Simulation summary

At the transition-state theory on optB88-vdW//r2SCAN+rVV10 level, the reaction O-H* + Hf(NEtMe)4 → O-Hf(NEtMe)3* + HNEtMe (Hf(NEtMe)4 = tetrakis(ethylmethylamido)hafnium) on disordered RuO2 layer on Ru(0001), with 3.8 OH per nm² (a model of ruthenium's native oxide) (1.57 nm² cell, gas at 10 Pa) (remark: r2SCAN+rVV10 missed its lab check on sticking probabilities; a lower path may exist; a lower, reacted state exists; a structure isn't fully relaxed; assumes that the by-product leaves before the product settles; its electronic state is in doubt; one patch of a glass that a learned potential made; with estimated vibrations) shows a log10 of the backward rate constant (s⁻¹) at 250 °C of 7.1.